DFT results

Compound	Symmetry	Case	Method	Remark	Result
BaBe₂As₂	I4/mmm	-	DFT (r2SCAN)	without LO-TO splitting	highest phonon wavenumber at q = 0 (without LO–TO splitting) 519 1/cm
Pd₂AuAgSn	P3m1	-	DFT-LDA	-	density of electronic states g(E) within roughly 0.2 eV on either side of the Fermi level 0.451 states/eV per atom
BaSrPdZn	R3m	-	optB86b-vdW	doubtful	mean carrier speed at the Fermi energy 3.111 10⁵ m/s
CaRu₂GeP	Fmm2	-	DFT-LDA	-	V/N 16.3 Å3/atom
HfZr₄Ag	P4/mmm	-	PET-OMAD-S (machine-learned potential)	-	V/N 21.2 Å3/atom
Ti₂V₂Ru	R3̄m	-	DFT (PBEsol)	without LO-TO splitting	highest phonon wavenumber at q = 0 (without LO–TO splitting) 300 1/cm
PdPtAgGa	I4/mmm	+1% biaxial strain in the (001) plane	hybrid DFT (HSE06)	-	V/N 15.5 Å3/atom
Ag₂B	Immm	-	hybrid DFT (HSE06)	-	calculated VBM–CBM gap 0.00 eV